1. C6H5BrN2 in P21/c: r²SCAN+rVV10 effective mass of electrons 4.00 m₀
2. rhombohedral LiSrSeBr in R-3m, rhombohedral: r²SCAN+rVV10 effective mass of electrons 0.59 m₀
3. CaMg5Se6 in C2/m: DFT-r2SCAN effective mass of electrons 0.38 m₀
4. Nd2Cu2O5 in Pbam: DFT-r2SCAN effective mass of electrons 1.50 m₀
5. tetragonal strontium aluminum fluoride (Sr5Al3F19) in I4/m, tetragonal: DFT-r2SCAN effective mass of electrons 0.57 m₀
6. orthorhombic Cu2SiO3 in Imm2, orthorhombic: DFT-r2SCAN effective mass of electrons 0.62 m₀
7. C16H11NO2 in P-1: r²SCAN+rVV10 effective mass of electrons 3.50 m₀
8. monoclinic thallium bismuth chromium sulfide (Tl3Bi2CrS6) in C2/m, monoclinic: r²SCAN+rVV10 effective mass of electrons 0.81 m₀
9. cubic francium yttrium indium iodide (Fr2YInI6) in Fm-3m, cubic: r²SCAN+rVV10 effective mass of electrons 0.96 m₀
10. monoclinic InBrF in C2/m, monoclinic: r²SCAN+rVV10 effective mass of electrons 0.68 m₀
11. monoclinic Pr6Ti2O6S7 in P21/m, monoclinic: DFT-r2SCAN effective mass of electrons 1.00 m₀
12. monoclinic Na4Lu(CO3)3F in Cc, monoclinic: DFT-r2SCAN effective mass of electrons 0.73 m₀
13. tetragonal magnesium orthotitanate: DFT-r2SCAN effective mass of electrons 5.40 m₀
14. C9H7FN2O in P212121: r²SCAN+rVV10 effective mass of electrons 11.00 m₀
15. monoclinic KVBrCl4 in C2/m, monoclinic: r²SCAN+U+rVV10 effective mass of electrons 7.20 m₀
16. rhombohedral sodium promethium terbium telluride (Na4PmTb3Te8) in R-3m, rhombohedral: r²SCAN+rVV10 effective mass of electrons 0.47 m₀
17. monoclinic NaDyNiWO6 in P21, monoclinic: r²SCAN+U effective mass of electrons 11.00 m₀
18. rhombohedral Ge8Te7Se in R3m, rhombohedral: r²SCAN+rVV10 effective mass of electrons 0.21 m₀
19. monoclinic BaC2S2O6F6 (barium triflate) in C2/c, monoclinic: r²SCAN+rVV10 effective mass of electrons 2.70 m₀
20. Rb3Sm2TbTe6 in C2/m: r²SCAN+rVV10 effective mass of electrons 0.49 m₀
21. C10H8N4S in P3221: r²SCAN+rVV10 effective mass of electrons 7.60 m₀
22. triclinic KP15 (potassium pentadecaphosphide) in P-1, triclinic: r²SCAN+rVV10 effective mass of electrons 1.00 m₀
23. Ba3Y2O5Cl2 in I4/mmm: DFT-r2SCAN effective mass of electrons 0.64 m₀
24. monoclinic cerium yttrium bromide (CeYBr6) in C2/m, monoclinic: r²SCAN+rVV10 effective mass of electrons 13.00 m₀